{"compound": "precursor complex in the gas-phase ligand metathesis of Mo(CH2CHCH2)4 with Al(CH3)3 giving Mo(CH2CHCH2)3(CH3) and Al(CH2CHCH2)(CH3)2", "system": "S = 0", "method": "ωB97X-D3(BJ)", "Mo-C distance (bond that the reaction breaks) [Å]": 2.27, "Mo-C Mayer bond order (bond that the reaction breaks)": 1.77, "Al-C distance (bond that the reaction breaks) [Å]": 1.97, "Al-C Mayer bond order (bond that the reaction breaks)": 1.06, "Mo-C distance (bond that the reaction forms) [Å]": 5.21, "Mo-C Mayer bond order (bond that the reaction forms)": 0.00}
{"compound": "gas-phase protolysis MoCp2Cl2 + HCl → MoCpCl3 + CpH", "method": "ωB97X-D3(BJ)", "Mo-C distance (reacting bond in the first reactant) [Å]": 2.22, "Mo-C Mayer bond order (reacting bond in the first reactant)": 2.61, "Hirshfeld charge on the Mo in the first reactant [e]": 0.50, "H-Cl distance (reacting bond in the second reactant) [Å]": 1.28, "H-Cl Mayer bond order (reacting bond in the second reactant)": 0.99}
{"compound": "product complex of the gas-phase protolysis MoHCp(CO)3 + CH3OH → MoH(CH3O)(CO)3 + CpH", "system": "S = 0", "method": "ωB97X-D3(BJ)", "Mo-C distance (bond that the reaction breaks) [Å]": 2.24, "Mo-C Mayer bond order (bond that the reaction breaks)": 2.55, "H-O distance (bond that the reaction breaks) [Å]": 2.22, "H-O Mayer bond order (bond that the reaction breaks)": 0.00, "Mo-O distance (bond that the reaction forms) [Å]": 2.12, "Mo-O Mayer bond order (bond that the reaction forms)": 0.69}